Calculated properties

1. CuHgSBr (Pmma): r2SCAN+D4 calculated Eg 0.91 eV